Relaxed structures from a DFT study of the aqueous equilibrium [Ce(H2O)8]³⁺ + C6H4NO2⁻ ⇌ [Ce(C6H4NO2)(H2O)7]²⁺ + H2O; ligand, in any protonation state: picolinate

They can include metastable forms and fragments. Learned potentials proposed many of the starting structures.

A dissolved species (6 C, 1 Ce, 14 H, 1 N and 7 O atoms, charge +2, doublet), relaxed in B3LYP-D4 in a continuum of water:
29
pbc="F F F"
Ce 0.276 -0.502 1.291
N -0.345 0.595 -1.016
C -0.578 -0.101 -2.135
C -0.851 0.524 -3.355
C -0.883 1.918 -3.399
C -0.643 2.641 -2.227
C -0.376 1.939 -1.052
C -0.1 2.642 0.264
O -0.128 3.879 0.321
O 0.152 1.866 1.257
H -0.541 -1.19 -2.052
H -1.033 -0.079 -4.246
H -1.092 2.439 -4.336
H -0.659 3.73 -2.216
O -0.598 -1.058 3.635
O 0.172 -2.792 0.184
O 2.361 -0.497 -0.198
O -2.243 -0.762 1.054
O 2.277 -0.335 2.887
H -2.631 -0.91 0.176
H -0.466 -3.456 0.489
H -1.378 -1.626 3.735
H 2.45 -1.058 3.512
H 2.274 -0.677 -1.147
H 0.989 -3.278 -0.012
H 0.03 -1.349 4.316
H 3.118 -1.027 0.101
H -2.696 -1.382 1.648
H 3.143 -0.093 2.52

A dissolved species (6 C, 1 Ce, 18 H, 1 N and 9 O atoms, charge +2, doublet), relaxed in B3LYP-D4 in a continuum of water:
35
pbc="F F F"
Ce 1.132 0.315 -0.002
N -1.441 -0.531 -0.217
C -1.49 -1.829 -0.557
C -2.671 -2.57 -0.565
C -3.854 -1.934 -0.188
C -3.804 -0.593 0.192
C -2.58 0.083 0.159
C -2.528 1.548 0.575
O -3.262 1.901 1.519
O -1.745 2.318 -0.069
H -0.539 -2.294 -0.832
H -2.653 -3.62 -0.859
H -4.802 -2.476 -0.183
H -4.703 -0.062 0.507
O 2.944 0.698 1.811
O 0.658 2.554 1.124
O 0.158 -0.44 2.265
O 2.284 -1.947 0.435
O 1.379 -0.989 -2.213
O 0.013 1.62 -1.881
O 3.146 1.429 -1.14
H 3.104 1.625 2.05
H 3.821 0.322 1.632
H 1.209 3.3 0.838
H -0.253 2.741 0.788
H -0.428 -1.21 2.331
H 0.809 -0.542 2.976
H 2.607 -2.09 1.338
H 3.016 -2.208 -0.147
H 2.173 -1.529 -2.353
H 1.269 -0.467 -3.023
H 0.502 2.404 -2.176
H -0.766 1.958 -1.352
H 4.006 1.303 -0.708
H 3.289 1.211 -2.075

A dissolved species (6 C, 1 Ce, 12 H, 1 N and 6 O atoms, charge +2, doublet), relaxed in B3LYP-D4 in a continuum of water:
26
pbc="F F F"
Ce 0.339 0.333 1.495
N -0.455 -0.123 -0.988
C 0.333 -0.527 -1.99
C -0.162 -0.784 -3.271
C -1.526 -0.609 -3.508
C -2.348 -0.187 -2.459
C -1.772 0.045 -1.211
C -2.597 0.496 -0.021
O -1.938 0.652 1.076
O -3.812 0.685 -0.144
H 1.395 -0.656 -1.762
H 0.515 -1.114 -4.06
H -1.948 -0.801 -4.497
H -3.419 -0.04 -2.599
O 2.282 1.307 0.205
O 1.332 -1.928 0.985
O 0.801 2.574 2.601
O 0.349 -0.727 3.783
H 2.995 1.74 0.701
H 1.721 2.852 2.737
H 0.044 -1.643 3.887
H 1.728 -2.121 0.119
H 0.34 2.776 3.432
H 1.929 -2.32 1.643
H 2.72 0.773 -0.477
H 1.152 -0.653 4.324

A dissolved species (6 C, 1 Ce, 16 H, 1 N and 8 O atoms, charge +2, doublet), relaxed in B3LYP-D4 in a continuum of water:
32
pbc="F F F"
Ce -0.057 1.796 1.52
N -1.205 -2.208 -2.711
C -1.144 -3.429 -3.264
C -0.601 -4.479 -2.533
C -0.133 -4.233 -1.241
C -0.218 -2.944 -0.699
C -0.767 -1.926 -1.466
C -0.911 -0.486 -1.01
O -0.546 -0.244 0.17
O -1.371 0.325 -1.844
H -1.533 -3.528 -4.278
H -0.549 -5.473 -2.98
H 0.298 -5.043 -0.65
H 0.139 -2.72 0.305
O 1.349 2.561 3.598
O -1.209 2.725 -0.595
O 2.058 1.718 -0.062
O -1.885 1.843 2.716
O 0.567 4.307 1.278
O 1.081 -0.305 2.555
H 1.067 -1.059 1.943
H -2.7 1.894 3.228
H -1.319 1.922 -1.171
H 2.301 2.665 3.441
H 0.701 4.655 0.382
H 2.146 0.907 -0.587
H -0.699 3.362 -1.118
H -1.6 -1.424 -3.245
H 2.001 -0.229 2.855
H 1.284 1.975 4.369
H 1.32 4.632 1.796
H 2.138 2.442 -0.703

A dissolved species (6 C, 1 Ce, 18 H, 1 N and 9 O atoms, charge +2, doublet), relaxed in B3LYP-D4 in a continuum of water:
35
pbc="F F F"
Ce -0.452 -0.742 -0.559
N 0.754 1.328 0.637
C 1.826 1.952 0.137
C 2.447 3.018 0.793
C 1.927 3.443 2.016
C 0.808 2.79 2.538
C 0.248 1.735 1.816
C -0.972 0.984 2.319
O -1.478 1.305 3.409
O -1.399 0.051 1.559
H 2.201 1.591 -0.823
H 3.319 3.498 0.346
H 2.386 4.273 2.558
H 0.368 3.088 3.489
O -2.311 1.043 -0.959
O -0.038 -3.266 -1.184
O 0.773 -1.848 1.456
O -2.578 -2.084 0.162
O -1.818 -1.394 -2.716
O 2.046 -1.109 -1.228
O 0.216 0.82 -2.547
H 1.309 -2.645 1.318
H 1.045 0.532 -2.96
H -2.46 -3.046 0.196
H -0.815 -3.741 -1.518
H -2.88 1.112 -0.176
H -1.292 -1.79 -3.428
H 2.711 -0.843 -0.572
H -2.782 -1.815 1.073
H 0.314 -3.825 -0.473
H -2.519 -2.039 -2.532
H 2.224 -2.046 -1.407
H -2.91 0.861 -1.7
H -0.435 0.846 -3.266
H 0.214 -2.039 2.225

A dissolved species (6 C, 1 Ce, 16 H, 1 N and 8 O atoms, charge +2, doublet), relaxed in B3LYP-D4 in a continuum of water:
32
pbc="F F F"
Ce -0.684 -0.772 -0.601
N 0.816 1.001 0.703
C 2.036 1.39 0.312
C 2.774 2.347 1.012
C 2.219 2.912 2.16
C 0.947 2.503 2.568
C 0.275 1.544 1.809
C -1.115 1.06 2.179
O -1.66 1.49 3.208
O -1.638 0.215 1.37
H 2.433 0.919 -0.59
H 3.764 2.637 0.656
H 2.768 3.663 2.733
H 0.473 2.918 3.458
O -3.05 -0.269 -1.514
O 0.738 -2.122 1.066
O -2.211 -2.645 0.328
O -1.044 -2.554 -2.469
O 1.588 -1.147 -1.782
O -0.569 1.329 -2.069
H 1.695 -1.961 1.045
H 0.28 1.786 -2.18
H -1.86 -3.55 0.306
H -3.431 0.57 -1.209
H -1.961 -2.782 -2.69
H 1.86 -2.075 -1.868
H -2.482 -2.499 1.248
H -0.608 -2.387 -3.32
H 1.674 -0.772 -2.672
H -3.706 -0.945 -1.28
H -0.96 1.281 -2.956
H 0.638 -3.087 1.038

A dissolved species (6 C, 1 Ce, 18 H, 1 N and 9 O atoms, charge +2, doublet), relaxed in B3LYP-D4 in a continuum of water:
35
pbc="F F F"
Ce 0.288 -0.559 -1.588
N -0.551 1.549 1.949
C -1.361 2.235 2.761
C -1.172 2.29 4.145
C -0.104 1.583 4.7
C 0.73 0.848 3.855
C 0.477 0.865 2.48
C 1.352 0.09 1.518
O 2.01 -0.885 1.94
O 1.338 0.471 0.299
H -2.195 2.763 2.288
H -1.853 2.873 4.767
H 0.076 1.6 5.777
H 1.571 0.275 4.246
O -1.262 1.255 -0.665
O 1.688 -2.422 -0.386
O 0.991 1.65 -2.733
O -0.244 -2.822 -2.752
O -1.232 -1.658 0.167
O 2.281 -1.038 -3.175
O -1.505 -0.183 -3.415
H -1.013 1.392 0.305
H -2.218 1.103 -0.685
H 1.987 -2.013 0.461
H 2.499 -2.646 -0.867
H 1.044 1.659 -3.702
H 0.435 2.41 -2.498
H -1.17 -2.979 -2.995
H 0.02 -3.599 -2.234
H -2.093 -1.244 0.336
H -1.406 -2.61 0.097
H 2.144 -1.778 -3.788
H 2.616 -0.308 -3.72
H -2.212 -0.842 -3.503
H -1.955 0.677 -3.386

A dissolved species (6 C, 1 Ce, 16 H, 1 N and 8 O atoms, charge +2, doublet), relaxed in B3LYP-D4 in a continuum of water:
32
pbc="F F F"
Ce -0.548 -0.957 -0.449
N 0.747 1.111 0.632
C 0.282 2.365 0.669
C 1.031 3.424 1.188
C 2.307 3.159 1.686
C 2.789 1.849 1.65
C 1.977 0.85 1.112
C 2.435 -0.596 1.033
O 3.543 -0.913 1.492
O 1.613 -1.407 0.475
H -0.722 2.526 0.269
H 0.614 4.433 1.196
H 2.922 3.963 2.098
H 3.78 1.596 2.028
O -2.389 -1.858 -2.074
O 0.674 -2.398 -2.224
O -1.214 -3.321 0.325
O -1.265 -0.732 2.022
O 0.077 0.643 -2.353
O -2.495 0.742 -0.411
H -2.186 -2.663 -2.576
H -2.744 -1.233 -2.726
H 1.456 -2.857 -1.878
H 0.152 -3.082 -2.672
H -0.8 -3.638 1.144
H -2.163 -3.492 0.435
H -1.39 0.164 2.374
H -2.053 -1.228 2.296
H -0.13 1.586 -2.251
H -0.217 0.405 -3.247
H -2.758 1.127 -1.262
H -3.32 0.434 -0.003

A dissolved species (6 C, 1 Ce, 18 H, 1 N and 9 O atoms, charge +2, doublet), relaxed in B3LYP-D4 in a continuum of water:
35
pbc="F F F"
Ce -0.478 -0.76 -0.654
N 0.701 1.066 0.929
C 2.014 1.326 0.929
C 2.585 2.311 1.738
C 1.753 3.049 2.58
C 0.383 2.778 2.58
C -0.106 1.778 1.738
C -1.585 1.44 1.683
O -1.914 0.528 0.852
O -2.377 2.048 2.424
H 2.633 0.726 0.26
H 3.661 2.487 1.702
H 2.163 3.827 3.228
H -0.306 3.329 3.22
O -1.086 -1.123 -3.177
O -0.615 -3.335 -1.179
O 1.548 -0.14 -2.192
O 1.751 -1.855 0.194
O -3.015 -1.34 -0.872
O -0.9 -2.036 1.575
O -1.031 1.519 -1.793
H -0.146 -3.911 -0.556
H 2.425 -0.287 -1.804
H 2.064 -2.574 -0.377
H -3.475 -0.654 -0.361
H -1.709 -1.736 2.018
H -1.675 -1.87 -3.366
H -0.913 2.314 -1.249
H -0.959 -3.004 1.551
H 1.643 -2.258 1.07
H -0.27 -3.574 -2.054
H 1.558 0.781 -2.5
H -0.611 1.723 -2.643
H -3.405 -1.307 -1.76
H -0.306 -1.265 -3.736

A dissolved species (6 C, 1 Ce, 16 H, 1 N and 8 O atoms, charge +2, doublet), relaxed in B3LYP-D4 in a continuum of water:
32
pbc="F F F"
Ce 1.408 1.247 -0.045
N -1.573 -1.332 -0.043
C -2.59 -1.833 -0.755
C -3.451 -2.813 -0.256
C -3.236 -3.285 1.039
C -2.175 -2.763 1.783
C -1.361 -1.783 1.208
C -0.2 -1.199 2.003
O 0.496 -0.282 1.444
O 0.015 -1.635 3.145
H -2.719 -1.434 -1.766
H -4.267 -3.191 -0.874
H -3.886 -4.05 1.469
H -1.974 -3.106 2.797
O 0.734 3.638 0.618
O 3.005 1.999 1.815
O -1.118 1.464 -0.387
O 3.64 0.268 -0.782
O 1.55 2.345 -2.358
O 0.793 -0.765 -1.504
H 4.437 0.819 -0.726
H -0.073 -1.023 -1.1
H 0.85 2.977 -2.588
H -1.413 1.777 -1.256
H 3.586 1.315 2.186
H 0.606 -0.577 -2.437
H 1.42 4.322 0.681
H -1.395 0.517 -0.33
H -0.002 4.049 0.137
H 3.688 -0.178 -1.643
H 1.622 1.751 -3.122
H 3.583 2.761 1.644

A dissolved species (6 C, 1 Ce, 14 H, 1 N and 7 O atoms, charge +2, doublet), relaxed in B3LYP-D4 in a continuum of water:
29
pbc="F F F"
Ce -1.049 -0.735 -0.628
N 0.938 0.447 0.634
C 1.109 1.773 0.695
C 2.169 2.354 1.393
C 3.078 1.52 2.045
C 2.898 0.136 1.978
C 1.81 -0.363 1.261
C 1.538 -1.851 1.142
O 0.491 -2.166 0.466
O 2.304 -2.663 1.678
H 0.373 2.386 0.17
H 2.272 3.44 1.42
H 3.919 1.94 2.601
H 3.583 -0.553 2.472
O -1.815 1.612 -1.301
O 0.647 -0.025 -2.387
O -1.98 0.125 1.588
O -3.39 -1.778 -0.373
O -1.258 -2.53 -2.456
H -1.786 -2.315 -3.241
H -1.656 0.962 1.96
H 0.402 -0.117 -3.322
H -1.776 1.862 -2.239
H -3.747 -2.275 -1.127
H 1.081 0.84 -2.313
H -0.426 -2.895 -2.798
H -2.943 0.142 1.705
H -4.122 -1.227 -0.052
H -2.663 1.951 -0.973

A dissolved species (6 C, 1 Ce, 20 H, 1 N and 10 O atoms, charge +2, doublet), relaxed in B3LYP-D4 in a continuum of water:
38
pbc="F F F"
Ce -0.066 -0.869 -0.819
N 0.128 1.205 1.198
C 1.232 1.873 0.829
C 1.717 2.998 1.496
C 1.018 3.456 2.61
C -0.133 2.771 3
C -0.554 1.649 2.274
C -1.822 0.93 2.734
O -2.141 -0.165 2.161
O -2.482 1.457 3.651
H 1.766 1.497 -0.049
H 2.622 3.493 1.14
H 1.359 4.331 3.168
H -0.712 3.094 3.863
O -0.763 -1.116 -3.304
O -1.797 -2.797 -1.172
O 1.975 -0.211 -2.317
O 2.202 -1.216 0.424
O -2.508 -0.164 -0.465
O -0.377 -1.97 1.465
O -0.539 1.503 -1.906
O 0.997 -3.122 -1.551
H -2.651 -2.533 -0.794
H 2.702 0.194 -1.819
H 2.92 -1.632 -0.078
H -2.511 -0.098 0.529
H -1.055 -1.344 1.851
H -0.048 -1.13 -3.959
H 1.949 -3.068 -1.728
H 0.187 2.147 -1.885
H -0.807 -2.837 1.42
H 2.053 -1.793 1.19
H -1.577 -3.645 -0.754
H 0.612 -3.522 -2.347
H 1.738 0.447 -2.99
H -0.75 1.391 -2.847
H -2.636 0.741 -0.787
H -1.247 -1.947 -3.431

A dissolved species (6 C, 1 Ce, 18 H, 1 N and 9 O atoms, charge +2, doublet), relaxed in B3LYP-D4 in a continuum of water:
35
pbc="F F F"
Ce -0.793 -0.747 0.007
N 1.26 0.993 -0.006
C 1.327 2.094 0.75
C 2.413 2.972 0.704
C 3.466 2.685 -0.165
C 3.397 1.534 -0.952
C 2.275 0.71 -0.843
C 2.141 -0.563 -1.66
O 1.081 -1.247 -1.456
O 3.042 -0.869 -2.461
H 0.485 2.283 1.419
H 2.423 3.858 1.34
H 4.331 3.349 -0.229
H 4.197 1.269 -1.643
O -3.402 -0.827 -0.243
O -1.828 1.651 -0.148
O -1.034 0.284 2.397
O -1.244 -3.001 -1.213
O -1.381 -0.017 -2.44
O -1.734 -2.546 1.696
O 1.109 -1.753 1.497
H -1.702 2.248 0.606
H 0.92 -1.763 2.449
H -3.771 0.068 -0.18
H -1.954 -3.394 1.277
H -2.322 -0.052 -2.672
H -0.79 -3.07 -2.067
H -1.023 -0.363 3.12
H -1.827 0.823 2.55
H -2.541 -2.277 2.161
H -2.173 -3.211 -1.398
H -3.881 -1.352 0.417
H -1.528 2.153 -0.923
H 1.992 -1.361 1.415
H -0.933 -0.562 -3.106

A dissolved species (6 C, 1 Ce, 20 H, 1 N and 10 O atoms, charge +2, doublet), relaxed in B3LYP-D4 in a continuum of water:
38
pbc="F F F"
Ce -0.752 0.961 -1.048
N 0.891 -0.987 2.348
C 0.772 -1.59 3.535
C 1.652 -2.586 3.967
C 2.687 -2.975 3.116
C 2.801 -2.36 1.867
C 1.886 -1.362 1.524
C 1.956 -0.657 0.184
O 1.343 0.455 0.096
O 2.572 -1.198 -0.762
H -0.06 -1.264 4.167
H 1.521 -3.043 4.95
H 3.395 -3.75 3.417
H 3.59 -2.639 1.167
O -1.622 3.247 -0.129
O -1.044 0.772 1.502
O -3.333 0.839 -0.642
O -1.98 -0.33 -3.014
O 1.082 2.779 -1.513
O 0.929 -0.129 -2.777
O -1.461 2.486 -3.058
O -0.957 -1.571 -0.505
H -1.195 3.527 0.696
H -1.521 3.998 -0.736
H -1.892 0.435 1.825
H -0.337 0.139 1.842
H -3.703 -0.053 -0.544
H -3.639 1.329 0.138
H -2.736 -0.886 -2.769
H -1.332 -0.935 -3.41
H 1.834 2.549 -0.944
H 0.846 3.689 -1.275
H 1.648 -0.506 -2.214
H 1.363 0.524 -3.345
H -0.746 3.01 -3.452
H -1.77 1.895 -3.764
H -1.732 -2.021 -0.877
H -0.957 -1.791 0.441

A dissolved species (6 C, 1 Ce, 16 H, 1 N and 8 O atoms, charge +2, doublet), relaxed in B3LYP-D4 in a continuum of water:
32
pbc="F F F"
Ce -1.129 0.056 0.138
N 1.501 0.005 -0.168
C 2.189 0.88 -0.909
C 3.571 0.784 -1.086
C 4.253 -0.263 -0.465
C 3.532 -1.174 0.312
C 2.153 -1.005 0.437
C 1.301 -1.948 1.266
O 0.049 -1.675 1.301
O 1.836 -2.902 1.852
H 1.617 1.685 -1.377
H 4.094 1.52 -1.7
H 5.333 -0.37 -0.581
H 4.024 -2.005 0.817
O -0.761 -1.69 -1.721
O -0.366 2.407 0.894
O -3.049 -1.655 0.422
O -0.978 1.42 -2.074
O -1.85 0.408 2.598
O -3.39 1.317 -0.236
H -4.122 1.089 0.359
H -1.41 -1.7 -2.443
H -0.952 2.878 1.507
H -2.045 -0.407 3.088
H -1.799 1.442 -2.592
H -3.742 -1.408 1.055
H -3.337 2.286 -0.213
H -0.288 1.144 -2.699
H -0.185 3.035 0.176
H -2.752 -2.535 0.703
H -2.606 0.993 2.763
H -0.691 -2.611 -1.425

A dissolved species (6 C, 1 Ce, 18 H, 1 N and 9 O atoms, charge +2, doublet), relaxed in B3LYP-D4 in a continuum of water:
35
pbc="F F F"
Ce -1.234 -1.013 -0.145
N 1.585 1.807 -0.478
C 2.495 2.387 -1.273
C 3.558 3.104 -0.733
C 3.669 3.191 0.656
C 2.721 2.558 1.465
C 1.669 1.872 0.868
C 0.584 1.174 1.665
O -0.526 1.024 1.069
O 0.853 0.776 2.814
H 2.348 2.258 -2.347
H 4.283 3.579 -1.395
H 4.494 3.745 1.11
H 2.782 2.599 2.553
O -0.928 -3.565 -0.447
O -3.262 0.633 -0.151
O -2.517 -1.625 -2.332
O -3.352 -2.19 0.88
O -0.188 0.38 -1.698
O 1.308 -1.531 0.121
O -0.632 -1.678 2.366
H -2.889 -0.87 -2.815
H -3.043 1.54 -0.418
H -4.222 -1.957 0.52
H -1.634 -4.039 -0.914
H 0.157 0.036 -2.534
H -1.432 -1.785 2.903
H 1.583 -2.353 0.556
H -0.103 -3.847 -0.875
H -3.254 -2.248 -2.229
H -3.997 0.37 -0.727
H -0.166 -0.904 2.75
H -3.332 -3.16 0.891
H 0.784 1.204 -0.986
H 1.84 -1.472 -0.688

A dissolved species (6 C, 1 Ce, 18 H, 1 N and 9 O atoms, charge +2, doublet), relaxed in B3LYP-D4 in a continuum of water:
35
pbc="F F F"
Ce -0.475 -0.834 -0.5
N 0.742 1.293 0.596
C 1.819 1.898 0.08
C 2.394 3.032 0.658
C 1.822 3.553 1.818
C 0.7 2.921 2.359
C 0.189 1.791 1.718
C -1.026 1.057 2.258
O -1.573 1.468 3.296
O -1.406 0.04 1.586
H 2.24 1.461 -0.828
H 3.272 3.489 0.2
H 2.243 4.439 2.298
H 0.219 3.292 3.264
O -2.233 1.046 -0.991
O -0.114 -3.373 -1.06
O 0.687 -1.934 1.549
O -2.58 -2.166 0.296
O -1.954 -1.507 -2.574
O 2.074 -1.153 -1.028
O 0.212 0.504 -2.632
H 1.04 -2.834 1.477
H 1.166 0.659 -2.713
H -2.483 -3.131 0.33
H -0.085 -3.584 -2.007
H -2.804 1.219 -0.226
H -1.463 -1.614 -3.404
H 2.586 -1.322 -0.22
H -2.764 -1.89 1.209
H 0.673 -3.795 -0.681
H -2.451 -2.332 -2.463
H 2.227 -1.931 -1.587
H -2.833 0.792 -1.71
H -0.2 1.378 -2.717
H 0.137 -1.931 2.349

A dissolved species (6 C, 1 Ce, 14 H, 1 N and 7 O atoms, charge +2, doublet), relaxed in B3LYP-D4 in a continuum of water:
29
pbc="F F F"
Ce -0.987 -0.112 -0.736
N 1.105 0.253 0.85
C 1.537 -0.648 1.74
C 2.654 -0.42 2.548
C 3.339 0.788 2.413
C 2.887 1.726 1.481
C 1.762 1.42 0.716
C 1.202 2.381 -0.316
O 1.754 3.475 -0.502
O 0.158 1.969 -0.939
H 0.97 -1.58 1.81
H 2.973 -1.18 3.263
H 4.218 1 3.027
H 3.393 2.682 1.343
O -2.981 -1.618 -1.433
O -1.976 -0.857 1.486
O -2.982 1.473 -0.773
O -0.777 0.053 -3.26
O 0.298 -2.284 -1.142
H 0.757 -2.676 -0.38
H -3.798 1.172 -1.204
H -2.988 -2.531 -1.102
H -2.792 -1.383 1.469
H -1.405 -0.434 -3.818
H -2.827 2.373 -1.104
H -0.715 0.941 -3.648
H -0.192 -3.014 -1.555
H -1.402 -1.282 2.144
H -3.185 -1.686 -2.379

A dissolved species (6 C, 1 Ce, 18 H, 1 N and 9 O atoms, charge +2, doublet), relaxed in B3LYP-D4 in a continuum of water:
35
pbc="F F F"
Ce 0.54 -0.042 -1.556
N -0.927 -0.12 2.177
C -1.53 -0.878 3.102
C -1.804 -0.417 4.391
C -1.433 0.887 4.721
C -0.805 1.677 3.756
C -0.567 1.139 2.489
C 0.118 1.977 1.416
O 0.308 1.429 0.28
O 0.454 3.14 1.7
H -1.803 -1.892 2.797
H -2.298 -1.07 5.113
H -1.63 1.286 5.719
H -0.5 2.7 3.976
O -1.733 -0.576 -0.483
O 1.491 2.22 -2.414
O 0.21 -2.513 -2.197
O 1.058 -1.439 0.558
O -1.312 0.858 -3.089
O 1.375 -0.366 -4.019
O 3.08 -0.31 -1.353
H -2.176 0.418 -3.065
H 0.39 -1.089 1.193
H 1.976 -1.115 -4.158
H -1.527 -0.464 0.481
H 3.634 -0.152 -2.134
H 2.147 2.17 -3.128
H -0.009 -2.714 -3.121
H -1.121 1.016 -4.027
H 0.668 -0.483 -4.673
H -2.042 -1.489 -0.584
H 3.404 -1.139 -0.965
H 0.879 -2.389 0.487
H -0.412 -3.031 -1.662
H 1.896 2.774 -1.728

A dissolved species with 12 outer waters (6 C, 1 Ce, 42 H, 1 N and 21 O atoms, charge +2, doublet), relaxed in B3LYP-D4 in a continuum of water:
71
pbc="F F F"
Ce -0.399 1.231 1.577
N -0.08 3.757 2.314
C 0.536 4.69 1.58
C 0.606 6.027 1.98
C 0.009 6.396 3.187
C -0.632 5.418 3.952
C -0.654 4.106 3.48
C -1.33 2.987 4.252
O -1.868 3.23 5.342
O -1.291 1.832 3.694
H 0.987 4.358 0.642
H 1.118 6.757 1.352
H 0.041 7.432 3.529
H -1.112 5.661 4.9
O -1.747 2.565 -0.142
O 0.055 -1.447 -1.404
O 0.189 -1.247 1.348
O -2.714 0.063 1.26
O -2.24 0.15 -1.402
O 1.892 1.247 2.687
O 1.155 1.85 -0.351
H 0.094 -1.421 0.379
H 1.636 1.135 -0.844
H -2.752 -0.068 0.28
H 0.219 -2.394 -1.529
H -2.595 2.754 0.326
H -1.432 -0.407 -1.426
H 2.389 0.407 2.529
H -2.819 -0.813 1.662
H 0.947 -1.006 -1.494
H -2.628 0.068 -2.305
H 2.493 1.971 2.455
H -1.968 1.838 -0.773
H 0.727 2.398 -1.026
H -0.384 -1.917 1.807
O 2.791 -1.253 2.083
H 2.966 -1.847 2.829
H 1.837 -1.389 1.843
O -0.427 -4.666 -2.944
H -0.725 -4.646 -2.01
H -1.061 -4.105 -3.417
O 2.37 -0.174 -1.654
H 3.091 -0.698 -1.218
H 2.5 -0.23 -2.632
O -1.296 -3.183 2.511
H -1.346 -3.769 1.726
H -2.216 -2.942 2.704
O -1.028 -4.338 -0.116
H -0.054 -4.173 -0.026
H -1.412 -3.478 -0.343
O -2.944 -0.11 -4.058
H -2.079 -0.538 -4.256
H -3.612 -0.78 -4.272
O -3.959 2.588 1.507
H -3.753 1.632 1.572
H -4.85 2.63 1.13
O 4.205 -1.604 -0.245
H 3.748 -1.553 0.629
H 4.174 -2.541 -0.49
O 2.313 -0.392 -4.38
H 2.848 -1.094 -4.78
H 1.382 -0.706 -4.449
O 2.149 -3.68 -2.704
H 2.173 -2.745 -2.961
H 1.234 -3.983 -2.919
O -0.375 -1.219 -4.23
H -0.309 -1.328 -3.255
H -0.418 -2.123 -4.578
O 1.7 -4.046 0.01
H 1.953 -3.863 -0.927
H 1.984 -3.262 0.503

A dissolved species with 12 outer waters (6 C, 1 Ce, 42 H, 1 N and 21 O atoms, charge +2, doublet), relaxed in B3LYP-D4 in a continuum of water:
71
pbc="F F F"
Ce -0.137 0.3 -0.391
N 1.24 2.443 0.589
C 2.367 2.916 0.047
C 3.005 4.065 0.52
C 2.438 4.752 1.594
C 1.256 4.264 2.156
C 0.692 3.103 1.626
C -0.569 2.503 2.205
O -1.188 3.12 3.099
O -0.919 1.373 1.739
H 2.777 2.352 -0.792
H 3.928 4.407 0.049
H 2.908 5.655 1.99
H 0.775 4.766 2.994
O -1.939 2.127 -0.777
O 0.129 -2.301 -0.923
O 1.007 -0.774 1.686
O -2.163 -0.898 0.586
O -1.59 -0.424 -2.567
O 2.28 -0.173 -1.019
O 0.558 1.759 -2.449
H 1.333 -1.686 1.486
H 1.138 1.238 -3.047
H -2.424 -1.761 0.199
H -0.716 -2.79 -0.806
H -2.759 1.854 -0.303
H -1.002 -1.006 -3.097
H 2.993 -0.659 -0.546
H -2.956 -0.315 0.625
H 0.796 -2.727 -0.335
H -2.431 -0.923 -2.47
H 2.478 -0.199 -1.979
H -2.181 2.249 -1.716
H -0.22 2.013 -2.985
H 0.365 -0.855 2.429
O -3.964 -1.878 -2.458
H -4.276 -2.175 -3.328
H -4.733 -1.457 -2.041
O 0.388 -2.071 -3.604
H 0.273 -2.89 -4.108
H 0.422 -2.33 -2.648
O 2.05 -3.134 0.82
H 2.132 -3.899 1.438
H 2.943 -2.741 0.712
O 2.194 -0.056 -3.755
H 1.623 -0.851 -3.888
H 2.844 -0.048 -4.472
O -4.017 1.12 0.737
H -4.948 1.123 0.469
H -3.986 1.513 1.649
O -2.444 -3.316 -0.699
H -2.824 -4.123 -0.322
H -3.071 -3 -1.39
O -1.988 2.048 -3.559
H -2.448 2.22 -4.393
H -1.979 1.069 -3.424
O -0.968 -0.59 3.63
H -1.665 -1.249 3.491
H -1.197 0.15 3.022
O 2.252 -5.254 2.564
H 1.855 -5.054 3.426
H 1.784 -6.049 2.26
O 4.192 -1.43 0.518
H 5.129 -1.452 0.273
H 4.109 -0.791 1.271
O -3.768 2.222 3.209
H -2.821 2.518 3.235
H -3.842 1.555 3.909
O 3.407 0.356 2.427
H 3.583 0.141 3.355
H 2.49 0.032 2.257

A dissolved species with 12 outer waters (6 C, 1 Ce, 44 H, 1 N and 22 O atoms, charge +2, doublet), relaxed in B3LYP-D4 in a continuum of water:
74
pbc="F F F"
Ce 0.099 -0.36 -0.336
N 1.454 -2.475 2.971
C 1.144 -3.337 3.945
C 2.1 -3.863 4.818
C 3.43 -3.472 4.658
C 3.755 -2.577 3.636
C 2.736 -2.096 2.811
C 3.036 -1.118 1.687
O 2.054 -0.635 1.057
O 4.236 -0.838 1.446
H 0.09 -3.617 4.032
H 1.802 -4.562 5.601
H 4.208 -3.86 5.319
H 4.782 -2.249 3.476
O -1.197 1.851 0.573
O -0.481 -0.591 2.206
O -2.421 -0.991 -0.139
O -0.565 -2.107 -2.295
O 1.59 1.867 -0.564
O 2.009 -0.717 -2.035
O -0.933 0.847 -2.4
O 0.408 -2.853 0.287
H -0.48 2.368 1.004
H -1.491 2.422 -0.175
H -1.406 -0.834 2.425
H 0.121 -1.313 2.517
H -2.867 -0.793 0.717
H -2.958 -0.609 -0.874
H -1.06 -1.701 -3.022
H -1.16 -2.792 -1.928
H 2.528 1.563 -0.589
H 1.49 2.364 0.278
H 2.829 -0.277 -1.717
H 1.765 -0.252 -2.871
H -0.345 0.735 -3.187
H -1.819 0.468 -2.604
H -0.428 -3.357 0.196
H 0.656 -2.867 1.235
O -0.166 1.622 3.838
H -0.192 0.792 3.304
H -1.083 1.949 3.758
O -4.504 2.572 -2.209
H -3.619 2.96 -2.009
H -5.041 2.742 -1.419
O 1.495 3.217 -2.97
H 1.524 2.817 -2.067
H 2.337 3.687 -3.066
O 0.976 3.07 1.85
H 0.901 4.021 2.019
H 0.655 2.613 2.673
O -2.092 -3.657 -0.544
H -2.831 -4.28 -0.485
H -2.443 -2.762 -0.318
O -2.833 2.029 2.776
H -2.345 2.047 1.916
H -3.509 2.72 2.716
O 4.065 0.681 -0.791
H 4.243 0.156 0.036
H 4.917 1.01 -1.111
O -3.235 -0.628 2.432
H -3.284 0.33 2.674
H -3.946 -1.079 2.911
O -3.546 0.04 -2.394
H -4.01 0.916 -2.349
H -4.052 -0.511 -3.009
O -1.893 3.259 -1.698
H -1.397 4.055 -1.941
H -1.433 2.497 -2.132
O 1.103 0.77 -4.151
H 1.347 1.696 -3.912
H 1.191 0.68 -5.128
O 1.357 0.52 -6.889
H 2.07 -0.086 -7.143
H 0.567 0.161 -7.324
